formula, symmetry, case, method, remark, result
Ta2Pd9Te, P4/mmm, "neutral Pd antisite on the Ta site (PdTa), pure-element reservoirs, 24-atom supercell", PBEsol, -, defect formation enthalpy ΔHf 1.06 eV
LiHFeAsO5, P-1, "P substituting for O (site 4 of 5), 1 in 20", PBEsol, not the ground state; doubtful: the cell isn't fully relaxed, substitutional energy 3.84 eV
Ti6CoCu5(0 0 1), C2/m, film thickness 6.3 Å, r2SCAN, doubtful, surface formation energy 1.86 J m-2
Ca3HfZr2N6, C2/m, -, r²SCAN+rVV10, -, ΔEf -1.86 eV atom⁻¹
La2Ru2Zn, C2/m, "neutral Zn interstitial, 30-atom cell", r2SCAN, -, DOS near EF (about ±0.4 eV) 0.614 states/eV per atom
HfGaAl, P4/nmm, "(001) surface, 20.9 Å film", HSE06, -, work function Φ 4.11 eV
Mg2Cd3Se3Te2(11-20), R3m, film thickness 6.6 Å, TM, -, electron affinity (EA) 3.68 eV
Ni2AgIn, P-3m1, "In-site Sn (SnIn) (6-fold site), 1/9 substitution", r2SCAN, -, substitutional energy -0.36 eV
HfTi11N16, Pm, -, HSE06, doubtful: the cell and its end members may not have kept one structure, Hf3N4–Ti3N4 mixing energy (Pnma endmembers as reference) 8.263 meV atom⁻¹
RuCoCuAl, F-43m, -, MACE-MPA-0 (machine-learned potential), -, lowest zone-center optical phonon frequency (negative if imaginary) 153.4 cm-1
CdZn2S3(10-10), P31m, film thickness 11.7 Å, HSE06, -, surface formation energy 0.37 J m-2
LaRhNiGa2(1 0 0), P4/nmm, film thickness 6.4 Å, HSE06, -, work function Φ 3.65 eV
Cs3RbAg2Bi2, Pm, "neutral Ag vacancy (VAg), pure-element reservoirs, 32-atom supercell", PET-OMat-S (machine-learned potential), -, defect formation enthalpy ΔHf 0.60 eV
PdSeICl, P-1, "sheet, 2 layers", HSEsol, "doubtful: the cells may differ in a second way, such as a distortion that only some of them made, so their differences needn't come from the stated change", VBM depth below vacuum 6.40 eV
Ga8N7P, Cm, "neutral N vacancy (VN) (site 2 of 5), 32-atom simulation cell", r2SCAN, -, average displacement of first-nearest-neighbor atoms away from the defect site -0.028 Å; maximum host-atom displacement Δr_max 0.255 Å
RuIr2NiAl4, P4mm, "neutral Ir vacancy (8-fold site), 32-atom cell, from the pure elements", TM, doubtful: it includes the strain energy of another functional's geometry, defect formation enthalpy ΔHf 2.49 eV